[DFT-HSE06] SnSSe, 2D slab, +2.4% in-plane biaxial strain (remark: doubtful): electron affinity = 4.94 eV